Compound; System; Method; Remark; (+1/-1) charge transition level above the VBM of β-Ga₂O₃ [eV]; Transition level below conduction band of β-Ga2O3 (+1/-1) [eV]; E_t − E_v (+1/-1), a-SiO₂ [eV]; E_CBM(a-SiO₂) − ε(+1/-1) [eV]
H interstitial near the a-SiO₂/β-Ga₂O₃(-201) interface; 5.2 Å into the β-Ga2O3 from interface 2, bonded to 1 O at charge +1, bonded to 2 Ga at charge -1; DFT-HSE06; "one site in one model; its depth differs with its charge; this method missed its lab check"; 3.96; 0.24; 4.36; 3.12